Calculated properties

Q: What does r2SCAN ΔSCF give for an O atom (neighbours Ga at 1.87 Å (which has 4 O), Ga at 1.88 Å (4 O), In at 2.07 Å (4 O)) in amorphous In-Ga-Zn oxide (In:Ga:Zn = 10:1:1) (defect-free, quenched sample 6) (remark: not checked against measurements; a learned potential made the glass)?
A: The O 1s binding energy relative to the average for oxygen in the defect-free film is 1.23 eV.

Q: What does PBEsol ΔSCF on HSE06 geometries give for an O atom (bonded to 1 Zn at 1.94 Å, 1 Ga at 1.99 Å and 1 In at 2.19 Å; 3.1 Å from the defect's centre; 2.7 Å into the amorphous In3GaZn2O8 from the interface) at an O vacancy with added N (charge -1; 0.1 Å into the amorphous In3GaZn2O8 from the interface) in a stack of amorphous Al2O3 on amorphous In3GaZn2O8 (remark: atoms' shifts narrowly missed their lab check; one small model of the interface)?
A: The O 1s BE shift vs. the same atom without the defect is -0.28 eV, the O 1s core-level shift in the initial-state approximation, with respect to the same atom in the absence of the defect is -0.18 eV and the ΔEB^final(O 1s), screening term only, vs. the same atom without the defect is -0.10 eV.

Q: What does PBEsol ΔSCF on HSE06 geometries give for an O atom (bonded to 1 Zr at 1.93 Å and 1 Hf at 1.94 Å with an angle of 126°; 2.5 Å from the defect's centre; 0.5 Å into the orthorhombic Hf0.5Zr0.5O2 from the interface) at an O vacancy (charge 0; 3.0 Å into the orthorhombic Hf0.5Zr0.5O2 from the interface) in a stack of o-Hf₀.₅Zr₀.₅O₂(100) on a-SiO₂ (remark: atoms' shifts narrowly missed their lab check; one small model of the interface; the alloy is an ordered stand-in)?
A: The O 1s BE shift with respect to the mean line of pristine o-Hf₀.₅Zr₀.₅O₂ is -0.58 eV, the initial-state (ground-state) contribution to the O 1s CLS vs. the mean line in pristine orthorhombic Hf₀.₅Zr₀.₅O₂ is -0.52 eV and the O 1s core-level shift due to final-state effects, taking as reference the mean line inside the defect-free orthorhombic Hf₀.₅Zr₀.₅O₂ film is -0.06 eV.

Q: What does PBEsol ΔSCF on r2SCAN geometries give for the (Al_Hf–Lu_Hf) defect complex in monoclinic HfO₂ (#14) (charge -2, atom: O with 1 Al at 1.86 Å, 1 Hf at 2.07 Å and 1 Lu at 2.21 Å, 1.9 Å from the defect) (remark: such values missed their lab check)?
A: The O 1s XPS chemical shift vs. the equivalent site in the defect-free crystal is -0.91 eV and the O 1s XPS chemical shift vs. the mean of all oxygen sites in the defect-free crystal is -1.14 eV.

Task: estimate the PBEsol ΔSCF on r2SCAN+rVV10 geometries result for an O atom (bonded to S) of intact adsorbed MeSO3H on bare Cu(111) (coverage 1.14 per nm²) (remark: not checked against measurements).
Answer: core-level O 1s binding-energy shift (relative to O bonded to S in gaseous MeSO3H, 1.43 Å from its heavy neighbour, after adding the adsorbate-free surface's work function) -1.44 eV

Q: What does HSE06 ΔSCF on r2SCAN geometries give for an O atom (neighbours Ga at 1.75 Å (which has 3 O), Zn at 1.89 Å (4 O), Zn at 1.91 Å (4 O); 3.47 Å from the defect) at an O vacancy (charge +2; the missing O was bonded to 2 Ga and 1 Zn; nearest metals Zn at 2.0 Å, Ga at 2.2 Å, Ga at 2.9 Å, Zn at 3.3 Å and Ga at 3.5 Å) in non-crystalline Ga-Zn oxide of metal composition Ga:Zn = 1:1 (remark: not checked against measurements; a learned potential made the glass; without the cell's charged background, about 0.2 eV higher per unit of positive charge)?
A: The O 1s binding energy relative to the average for oxygen in the defect-free film is 0.95 eV.

Q: What does r2SCAN ΔSCF on r2SCAN+rVV10 geometries give for an O atom (in C2H5O; bonded to C, and to 3 Zn of the surface) of the adsorbed product of the step OH* + EtOH → OEt* + H2O on hydroxylated wurtzite ZnO(0001) surface with 5.6 OH per nm² in bridge sites (coverage 0.92 per nm²) (remark: not checked against measurements; the slab has an unscreened polarization field; the product may have lower forms)?
A: The O 1s chemical shift relative to O bonded to H and C in ethanol vapour is -4.52 eV, the initial-state part of the O 1s shift (relative to O bonded to H and C in gaseous EtOH) is -1.56 eV and the final-state (screening) part of the O 1s shift (relative to O bonded to H and C in gaseous EtOH) is -2.96 eV.

Q: What does HSE06 ΔSCF on r2SCAN geometries give for the (Ga_Si–Naᵢ) defect complex in quartz (SiO₂) (#154) (charge 0, atom: O with 1 Si at 1.59 Å, 1 Ga at 1.85 Å and 1 Na at 2.16 Å, 1.8 Å from the defect) (remark: such values missed their lab check)?
A: The O 1s core-level binding energy shift from the defect-free crystal is -1.06 eV.

Q: What does HSE06 ΔSCF on r2SCAN geometries give for an O atom (neighbours Ga at 1.87 Å (which has 4 O), Ga at 1.89 Å (4 O), Ga at 2.15 Å (5 O)) in non-crystalline Ga-Zn oxide of metal composition Ga:Zn = 2:1 (defect-free, quenched sample 5) (remark: not checked against measurements; a learned potential made the glass)?
A: The O 1s binding energy relative to the average for oxygen in the defect-free film is -0.11 eV.

Task: estimate the r2SCAN ΔSCF result for the (La_Hf–N_O) defect complex in HfZrO₄ (#7) (polar orthorhombic phase, Hf and Zr in alternate (001) planes, charge 0, on the O site with 2 Hf at 2.12 to 2.24 Å and 2 Zr at 2.15 to 2.26 Å, atom: O with 2 Zr at 2.12 to 2.25 Å, 1 Hf at 2.16 Å and 1 La at 2.44 Å, 2.4 Å from the defect) (remark: such values missed their lab check).
Answer: O 1s XPS chemical shift vs. the equivalent site in the defect-free crystal -0.37 eV, O 1s XPS chemical shift vs. the mean of all oxygen sites in the defect-free crystal -0.15 eV, initial-state term of ΔEB(O 1s) (defective minus perfect crystal, same site) -0.30 eV and final-state contribution to the O 1s core-level shift relative to the same site in the perfect crystal -0.07 eV

Q: What does HSE06 ΔSCF give for an O atom (bonded to 1 Al at 1.74 Å and 2 In at 2.08 to 2.20 Å; 3.1 Å from the defect's centre; 0.1 Å into the bixbyite In2O3 from the interface) at an O vacancy with added F (charge +1; 1.4 Å into the amorphous Al2O3 from the interface) in a stack of amorphous Al2O3 on bixbyite In2O3(001) (remark: atoms' shifts narrowly missed their lab check; one small model of the interface)?
A: The core-level O 1s binding-energy shift (relative to the mean line inside the bixbyite In2O3 without the defect) is 0.81 eV.

Q: What does PBEsol ΔSCF on HSE06 geometries give for an O atom (bonded to 4 Hf at 2.05 to 2.64 Å; 3.0 Å from the defect's centre; 5.6 Å into the amorphous HfO2 from the other interface) at an O vacancy with added F (charge +1; 5.5 Å into the amorphous HfO2 from the interface) in a stack of non-crystalline HfO₂ layer over a non-crystalline In₂O₃ underlayer (remark: atoms' shifts narrowly missed their lab check; one small model of the interface)?
A: The O 1s BE shift vs. the same atom without the defect is 0.20 eV, the O 1s core-level shift in the initial-state approximation, with respect to the same atom in the absence of the defect is 0.21 eV and the ΔEB^final(O 1s), screening term only, vs. the same atom without the defect is -0.01 eV.

Task: estimate the HSE06 ΔSCF on r2SCAN geometries result for an O atom (of a hydroxyl; neighbours Zn at 1.95 Å (which has 4 O), Zn at 1.95 Å (4 O), In at 2.64 Å (4 O); H at 0.979 Å; 0.98 Å from the defect) at interstitial H (charge -1; as a hydroxyl; nearest metals Zn at 2.3 Å, Zn at 2.4 Å, Ga at 2.6 Å, Zn at 2.8 Å and Ga at 3.1 Å) in a-InGaZnO (In:Ga:Zn = 1:2:1) (remark: a learned potential made the glass; metals trap two of the electrons, and in HSE06 such forms are almost never as stable as charge +1; without the cell's charged background, about 0.2 eV higher per unit of positive charge).
Answer: O 1s binding energy relative to the average for oxygen in the defect-free film 0.46 eV

Q: What does HSE06 ΔSCF on r2SCAN geometries give for an O atom (of a hydroxyl; neighbours Ga at 1.91 Å (which has 5 O), In at 2.22 Å (5 O), Ga at 2.30 Å (5 O); H at 1.022 Å; 1.02 Å from the defect) at interstitial H (charge +1; as a hydroxyl; nearest metals Ga at 2.3 Å, In at 2.5 Å, In at 2.5 Å, Ga at 2.6 Å and Ga at 2.8 Å) in a-InGaZnO (In:Ga:Zn = 1:4:1) (remark: a learned potential made the glass; without the cell's charged background, about 0.2 eV higher per unit of positive charge)?
A: The O 1s binding energy relative to the average for oxygen in the defect-free film is 1.30 eV.

Task: estimate the HSE06 ΔSCF on r2SCAN geometries result for the (B_Mg–Na_Mg) defect complex in cubic MgO (#225) (charge 0, atom: O with 1 B at 1.40 Å, 3 Mg at 2.14 to 2.25 Å and 1 Na at 2.24 Å, 1.4 Å from the defect) (remark: such values missed their lab check).
Answer: O 1s core-level binding energy shift from the defect-free crystal 1.64 eV

Task: estimate the PBEsol ΔSCF on HSE06 geometries result for an O atom (bonded to 3 Hf at 2.03 to 2.27 Å; 4.6 Å from the defect's centre; 3.3 Å into the amorphous HfO2 from the interface) at an O vacancy with added H (charge +1; 1.7 Å into the amorphous HfO2 from the interface) in a stack of HfO₂ on (001) silicon (remark: atoms' shifts narrowly missed their lab check; one small model of the interface; atoms move off their sites; the passivant doesn't stay bonded at the defect).
Answer: O 1s chemical shift from the average binding energy in the bulk-like region of the amorphous HfO₂ in the absence of the defect -0.39 eV, initial-state contribution to the O 1s core-level shift relative to the mean line position inside defect-free amorphous HfO₂ -0.21 eV and screening contribution to the O 1s binding-energy shift with respect to the average inside the a-HfO₂ without the defect -0.18 eV

Task: estimate the HSE06 ΔSCF on r2SCAN+rVV10 geometries result for an O atom (in C4FeO4; bonded to C; 2.7 Å above the adsorbate-free surface's top heavy atom; one of 2 alike) of the adsorbed product of the step Fe(CO)5 → Fe(CO)4* + CO on hydroxyl-terminated α-Al₂O₃(0001) at a bridging OH coverage of 15.3 nm⁻² (coverage 0.73 per nm²) (remark: not checked against measurements; the product may have lower forms; less sure, as electrons probably drifted into a level that the hole pulls down).
Answer: O 1s CLS relative to gas-phase Fe(CO)₅ (O bonded to C, averaged over 5 atoms) -2.03 eV

Q: What does r2SCAN ΔSCF give for an O atom (neighbours In at 2.08 Å (which has 6 O), In at 2.09 Å (6 O), In at 2.19 Å (6 O); 2.63 Å from the defect) at interstitial H (charge -1; as H on metal; nearest metals In at 1.8 Å, Ga at 2.1 Å, In at 2.7 Å, In at 2.9 Å and In at 3.3 Å) in non-crystalline In-Ga oxide of metal composition In:Ga = 3:1 (remark: not checked against measurements; a learned potential made the glass; usually not the lowest form at this charge; without the cell's charged background, about 0.2 eV higher per unit of positive charge)?
A: The O 1s binding energy relative to the average for oxygen in the defect-free film is -0.92 eV.

Task: estimate the r2SCAN ΔSCF on HSE06 geometries result for an O atom (bonded to 1 H at 0.97 Å, 1 Si at 1.67 Å and 1 Ga at 2.05 Å; bonded to the added H; 1.0 Å into the amorphous SiO2 from the interface) at an N vacancy with added 2 H (charge +3; 0.3 Å into the amorphous SiO2 from the interface) in a stack of SiO₂ film on the GaN(11̄00) substrate (remark: atoms' shifts narrowly missed their lab check; one small model of the interface; atoms move off their sites; the passivant doesn't stay bonded at the defect; a lower structure may be missing).
Answer: O 1s BE shift vs. the same atom without the defect 4.51 eV

Task: estimate the PBEsol ΔSCF on r2SCAN geometries result for an O atom (bonded to 2 Hf at 1.97 to 2.04 Å and 1 La at 2.41 Å; bonded to the added La; 2.7 Å into the monoclinic HfO2(001) from the electrode's outer plane) at La on Ti's site (0.5 Å outside the electrode's outer plane) in a stack of monoclinic HfO2(001) between Ti3AlC(001) electrodes (remark: atoms' shifts narrowly missed their lab check; one small model of the interface; atoms move off their sites; the stack's own moments are left out).
Answer: O 1s BE shift vs. the same atom without the defect -0.24 eV, O 1s core-level shift in the initial-state approximation, with respect to the same atom in the absence of the defect -0.32 eV and ΔEB^final(O 1s), screening term only, vs. the same atom without the defect 0.08 eV

Task: estimate the PBEsol ΔSCF on r2SCAN+rVV10 geometries result for a surface O atom (bonded to H and 2 La, and to Zr of the adsorbate; donating an H bond to O; 0.1 Å below the adsorbate-free surface's top heavy atom) beside the adsorbed product of the step O-H* + O-Zr(C5H5)(NMe2)2* → (O)2Zr(C5H5)(NMe2)* + HNMe2 (earlier: ZrCp(NMe2)3 binds at O-H and loses NMe2 as HNMe2) on hydroxylated hexagonal La₂O₃(0001) surface at a coverage of 10.0 OH nm⁻² (coverage 0.83 per nm²) (remark: its lab check passed, but had no case like this; one of several forms of this termination; the surface is metastable, as it has a lower form; the substrate's O line converged slowly; the product may have lower forms; a little less sure, as it converged slowly).
Answer: binding energy offset of the oxygen 1s photoemission peak from the substrate's own peak 2.30 eV

Task: estimate the LAK ΔSCF on r2SCAN geometries result for an O atom (neighbours Ga at 1.83 Å (which has 4 O), Zn at 1.93 Å (4 O), Zn at 1.94 Å (4 O)) in a-InGaZnO (In:Ga:Zn = 1:1:4) (defect-free, quenched sample 5) (remark: not checked against measurements; a learned potential made the glass).
Answer: O 1s binding energy relative to the average for oxygen in the defect-free film -0.16 eV

Q: What does r2SCAN ΔSCF on r2SCAN+rVV10 geometries give for an O atom (bonded to C and Al, and to Al of the surface) of intact adsorbed AlMe2(OiPr) on clean Al(111) (coverage 0.91 per nm²) (remark: not checked against measurements)?
A: The core-level O 1s binding-energy shift (relative to O bonded to C and Al in gaseous AlMe2(OiPr), after adding the adsorbate-free surface's work function) is -0.53 eV, the initial-state part of the O 1s shift (relative to O bonded to C and Al in gaseous AlMe2(OiPr), after adding the adsorbate-free surface's work function) is 1.81 eV and the final-state (screening) part of the O 1s shift (relative to O bonded to C and Al in gaseous AlMe2(OiPr), after adding the adsorbate-free surface's work function) is -2.34 eV.

Q: What does r2SCAN ΔSCF give for an O atom (neighbours Zn at 1.98 Å (which has 5 O), Zn at 2.02 Å (4 O), In at 2.11 Å (6 O), In at 2.40 Å (6 O)) in amorphous In-Zn oxide (In:Zn = 5:1) (defect-free, quenched sample 7) (remark: not checked against measurements; a learned potential made the glass)?
A: The O 1s binding energy relative to the average for oxygen in the defect-free film is -0.16 eV.

Task: estimate the PBEsol ΔSCF on HSE06 geometries result for an O atom (bonded to 1 H at 0.97 Å and 2 In at 2.09 to 2.13 Å; bonded to the added H; 0.9 Å into the amorphous InGaZnO4 from the interface) at a Ga vacancy with added 2 H (charge +1; 2.1 Å into the amorphous InGaZnO4 from the interface) in a stack of non-crystalline SiO₂ layer over a non-crystalline InGaZnO₄ underlayer (remark: atoms' shifts narrowly missed their lab check; one small model of the interface; includes a wider rearrangement of the stack; an unsure alignment; atoms move off their sites).
Answer: O 1s BE shift vs. the same atom without the defect 1.49 eV, O 1s core-level shift in the initial-state approximation, with respect to the same atom in the absence of the defect 0.80 eV and ΔEB^final(O 1s), screening term only, vs. the same atom without the defect 0.69 eV

Q: What does LAK ΔSCF on r2SCAN geometries give for an O atom (neighbours Ga at 1.81 Å (which has 4 O), Ga at 1.82 Å (4 O), Zn at 2.07 Å (4 O); 3.41 Å from the defect) at an O vacancy (charge 0; the missing O was bonded to 2 Ga and 1 Zn; nearest metals Ga at 1.2 Å, Ga at 1.6 Å, Zn at 2.5 Å, Ga at 3.1 Å and Ga at 3.3 Å) in non-crystalline Ga-Zn oxide of metal composition Ga:Zn = 5:1 (remark: not checked against measurements; a learned potential made the glass)?
A: The O 1s binding energy relative to the average for oxygen in the defect-free film is -0.36 eV.

Task: estimate the HSE06 ΔSCF on r2SCAN geometries result for an O atom (neighbours Ga at 1.91 Å (which has 4 O), In at 2.15 Å (4 O), In at 2.23 Å (6 O), In at 2.30 Å (5 O); 2.61 Å from the defect) at an O vacancy with one H 2.6 Å away (charge -1; as H on metal; the missing O was bonded to 3 In and 1 Ga; the metals nearest to the vacant site are In at 1.7 Å, Ga at 2.2 Å, In at 2.2 Å, Ga at 2.5 Å and Ga at 3.5 Å) in non-crystalline In-Ga oxide of metal composition In:Ga = 2:1 (remark: not checked against measurements; a learned potential made the glass; metals trap two of the electrons, and in HSE06 such forms are almost never as stable as charge +1; without the cell's charged background, about 0.2 eV higher per unit of positive charge).
Answer: O 1s binding energy relative to the average for oxygen in the defect-free film 0.19 eV

Task: estimate the r2SCAN ΔSCF on r2SCAN+rVV10 geometries result for an O atom (bonded to C; one of 2 alike) of intact adsorbed Mo(CO)6 on clean Ta(110) (coverage 0.81 per nm²) (remark: not checked against measurements; a charge-transfer final state, so the main line may lie higher).
Answer: O 1s XPS chemical shift (work function of the adsorbate-free surface added) from O bound to C in gas-phase molybdenum hexacarbonyl -2.58 eV and final-state (screening) part of the O 1s shift (relative to O bonded to C in gaseous hexacarbonylmolybdenum, after adding the adsorbate-free surface's work function) -2.20 eV

Q: What does LAK ΔSCF on r2SCAN geometries give for an O atom (neighbours Ga at 1.81 Å (which has 4 O), Zn at 2.05 Å (4 O), In at 2.16 Å (6 O)) in a-InGaZnO (In:Ga:Zn = 2:1:3) (defect-free, quenched sample 5) (remark: not checked against measurements; a learned potential made the glass)?
A: The O 1s binding energy relative to the average for oxygen in the defect-free film is -0.18 eV.

Task: estimate the r2SCAN ΔSCF on r2SCAN+rVV10 geometries result for an O atom (bonded to C, and to Ga of the surface; accepting an H bond from O) of intact adsorbed acetylacetone (enol) on clean In₀.₅Ga₀.₅As(110) slab (coverage 0.69 per nm²) (remark: not checked against measurements; the alloy is an ordered stand-in; less sure, as electrons probably drifted into a level that the hole pulls down).
Answer: core-level shift (CLS) of O 1s with respect to O bound to C in the free acetylacetone molecule 0.18 eV and O 1s final-state (relaxation) shift relative to O bonded to C in gas-phase acacH -2.00 eV

Task: estimate the HSE06 ΔSCF result for an O atom (bonded to 2 Si at 1.60 Å with an angle of 156°; 2.9 Å from the defect's centre; 4.6 Å into the amorphous SiO2 from the other interface) at an O dangling bond (backed by one Si) with F in place of the O (charge 0; 5.4 Å into the amorphous SiO2 from the interface) in a stack of Si(001) with an overlayer of SiO₂ (model 3) (remark: atoms' shifts narrowly missed their lab check; one small model of the interface).
Answer: O 1s chemical shift from the average binding energy in the bulk-like region of the amorphous SiO₂ in the absence of the defect -0.12 eV

Q: What does HSE06 ΔSCF give for an O atom (bonded to 1 H at 0.97 Å and 2 Hf at 2.23 to 2.25 Å; bonded to the added H; at the interface) at interstitial H (charge +1; 0.4 Å into the amorphous HfO2 from the interface) in a stack of non-crystalline HfO₂ layer over a non-crystalline InGaZnO₄ underlayer (remark: atoms' shifts narrowly missed their lab check; one small model of the interface; includes a wider rearrangement of the stack)?
A: The core-level O 1s binding-energy shift (relative to the mean line inside the atom's own layer without the defect) is 1.66 eV.